Calculated properties

We ran PET-OMAD-S (machine-learned potential) on a Cd substitutional on Ti (Cd_Ti) (7-fold site) in Ti5Se4 in No. 87 (substitution level 1/15) and found that its substitution energy is 2.65 eV.

We ran r2SCAN+rVV10 on a Cl substitutional on S (Cl_S) (site 2 of 3) in ordered CdS0.75Te0.25 in No. 160 (substitution level 1/12) and found that its substitution energy is 0.57 eV.

We ran GGA-PBEsol on a Mg substitutional on In (Mg_In) (8-fold site) in La9Ru4In5 in No. 139 (substitution level 1/10) and found that its substitution energy is 1.10 eV.

When a P substitutional on N (P_N) (next to 1 Ga, 2 Ge and 1 Zn) in Zn3Ga2Ge3N8 in No. 81 (substitution level 1/16) is calculated with GGA-PBEsol (remark: doubtful: the cell isn't fully relaxed), the substitution energy is 1.96 eV.

We ran GGA-PBEsol on P substituting for Si (site 1 of 7) in Sn4Ge5Si7 in Cm (1 in 14) and found that its substitution energy is 0.16 eV.

We ran r2SCAN+D3(BJ)-ATM on an As substitutional on Si (As_Si) in Ca3SiO in No. 221 (substitution level 1/7) and found that its substitution energy is -1.21 eV.

We ran AM05 on a Cd substitutional on Al (Cd_Al) in MoSi2-type Au2Al (substitution level 1/16) (remark: doubtful: it includes the strain energy of another functional's geometry) and found that its substitution energy is 0.87 eV.

We ran PET-OMat-S+D3(BJ) (machine-learned potential) on an In substitutional on Zn (In_Zn) (site 4 of 4) in Mg4Zn4S5Se3 in No. 156 (substitution level 1/12) and found that its substitution energy is 1.13 eV.

When a Cd substitutional on Ag (Cd_Ag) in LaPt4Ag in No. 216 (substitution level 1/4) is calculated with MACE-MPA-0 (machine-learned potential), the substitution energy is -0.59 eV.

When a Bi substitutional on Zr (Bi_Zr) in ZrTe5 in No. 63 (substitution level 1/6) is calculated with optB86b-vdW (remark: doubtful: it includes the strain energy of another functional's geometry), the substitution energy is 3.59 eV.

When an As substitutional on Si (As_Si) in YSiO in No. 166 (substitution level 1/14) is calculated with HSE (remark: doubtful: it includes the strain energy of another functional's geometry), the substitution energy is 0.46 eV.

We ran r²SCAN on a Zr substitutional on Hf (Zr_Hf) in Hf2GaN in No. 166 (substitution level 1/14) and found that its substitution energy is -0.21 eV.